First-principles data

With B3LYP-D4/C-PCM with 12 explicit outer waters, we obtain for aqueous [Ta(C6H4O2)2(OH)2]⁻ (octahedral, singlet, ligand bound by 4 phenolic O; ligand, in any protonation state: catecholate) a mean bond length from Ta to the ligand's phenolic O of 2.052 Å, a mean bond length from Ta to hydroxide of 1.929 Å, a number of hydrogen bonds donated to the outer waters of 2 and a number of hydrogen bonds accepted from the outer waters of 7.